First-principles data

[Eliashberg theory (on r2SCAN's linear response, with PBEsol's spin-orbit correction)] rhombohedral GeSbTe3 (space group R3m, No. 160): Sommerfeld constant from r2SCAN with any spin-orbit coupling correction included = 9.25 mJ/(mol K²), T_c (anisotropic Eliashberg, r2SCAN, any SOC correction included) = 1.2 K, electron-phonon coupling constant λ = 0.59, isotropic Migdal–Eliashberg critical temperature = 1.1 K, intrinsic London penetration depth from r²SCAN, with any correction for spin-orbit coupling = 71 nm, ξ_0 (clean limit, r2SCAN + any SOC correction) = 440 nm
[Eliashberg theory (on r2SCAN's linear response, with PBEsol's spin-orbit correction)] C49 HfSi2 (space group Cmcm): Sommerfeld constant from r2SCAN with any spin-orbit coupling correction included = 1.95 mJ/(mol K²), T_c (anisotropic Eliashberg, r2SCAN, any SOC correction included) = 0.0 K, electron-phonon coupling constant λ = 0.26, isotropic Migdal–Eliashberg critical temperature = 0.0 K, r2SCAN λ⟨ω²⟩ with spin-orbit correction where applied = 232 meV², logarithmic average phonon frequency ω_log in r2SCAN, including any spin-orbit correction = 23.7 meV
[Eliashberg theory (on r2SCAN's linear response, with PBEsol's spin-orbit correction)] orthorhombic W2NiB2 (space group Immm, No. 71): Sommerfeld constant from r2SCAN with any spin-orbit coupling correction included = 3.43 mJ/(mol K²), T_c (anisotropic Eliashberg, r2SCAN, any SOC correction included) = 0.0 K, electron-phonon mass enhancement parameter λ at the r2SCAN level, after any spin-orbit coupling correction = 0.23, T_c (iso. Eliashberg, r2SCAN, incl. any SOC correction) = 0.0 K, electron–phonon coupling constant times mean square phonon energy = 320.9 meV², logarithmic average phonon frequency ω_log in r2SCAN, including any spin-orbit correction = 26.1 meV
[r2SCAN with the coupling to phonons] hexagonal BaPd5 (space group P6/mmm, No. 191): Sommerfeld constant from r2SCAN with any spin-orbit coupling correction included = 17.58 mJ/(mol K²)
[r2SCAN with the coupling to phonons] Y5Al2O2 (space group Imma): Sommerfeld constant from r2SCAN with any spin-orbit coupling correction included = 14.87 mJ/(mol K²)
[r2SCAN with the coupling to phonons] Cu2Ag7 (space group I4/mmm): Sommerfeld constant from r2SCAN with any spin-orbit coupling correction included = 6.60 mJ/(mol K²)
[r2SCAN with the coupling to phonons] tetragonal TiGaAl2 (space group I4/mmm, No. 139): Sommerfeld constant from r2SCAN with any spin-orbit coupling correction included = 4.03 mJ/(mol K²)
[Eliashberg theory (on r2SCAN's linear response, with PBEsol's spin-orbit correction)] monoclinic Sc3Te2S2 (space group C2/m, No. 12): Sommerfeld constant from r2SCAN with any spin-orbit coupling correction included = 6.10 mJ/(mol K²), T_c (anisotropic Eliashberg, r2SCAN, any SOC correction included) = 0.0 K, electron-phonon coupling constant λ = 0.24, T_c (iso. Eliashberg, r2SCAN, incl. any SOC correction) = 0.0 K, r2SCAN λ⟨ω²⟩ with spin-orbit correction where applied = 127 meV², ω_log = 19.4 meV
[Eliashberg theory (on r2SCAN's linear response, with PBEsol's spin-orbit correction)] InTaS2 (space group P-6m2): Sommerfeld constant from r2SCAN with any spin-orbit coupling correction included = 5.02 mJ/(mol K²), T_c (anisotropic Eliashberg, r2SCAN, any SOC correction included) = 1.6 K, electron-phonon mass enhancement parameter λ at the r2SCAN level, after any spin-orbit coupling correction = 0.57, T_c (iso. Eliashberg, r2SCAN, incl. any SOC correction) = 1.3 K, intrinsic London penetration depth from r²SCAN, with any correction for spin-orbit coupling = 65 nm, ξ_0 (clean limit, r2SCAN + any SOC correction) = 397 nm
[r2SCAN with the coupling to phonons] orthorhombic SrZnGe2 (space group Cmcm, No. 63): Sommerfeld constant from r2SCAN with any spin-orbit coupling correction included = 4.23 mJ/(mol K²)
[r2SCAN with the coupling to phonons] tetragonal Ag3SiS4 (space group I-42m, No. 121): Sommerfeld constant from r2SCAN with any spin-orbit coupling correction included = 36.24 mJ/(mol K²)
[Eliashberg theory (on r2SCAN's linear response, with PBEsol's spin-orbit correction)] orthorhombic BaPt2In5 (space group Immm, No. 71): Sommerfeld constant from r2SCAN with any spin-orbit coupling correction included = 6.64 mJ/(mol K²), T_c (anisotropic Eliashberg, r2SCAN, any SOC correction included) = 0.0 K, electron-phonon coupling constant λ = 0.301, T_c (iso. Eliashberg, r2SCAN, incl. any SOC correction) = 0.0 K, r2SCAN λ⟨ω²⟩ with spin-orbit correction where applied = 36 meV², ω_log = 8.9 meV